Task: estimate the LDA on r2SCAN+rVV10 geometries result for a free-standing (100) film of 6 cation layers cut from polar orthorhombic (Pca21) ZrO2 (polar axis c, 1×2 cell, bare, doped with 1 Sn for Zr per 51 Å² cell, dopants in the middle layers) (remark: not checked against measurements; the doped film is only metastable).
Answer: solution energy (taking up rutile SnO2 and giving off monoclinic ZrO2) 0.293 eV per Sn and magnitude of the change on doping in the vacuum-level step 0.19 eV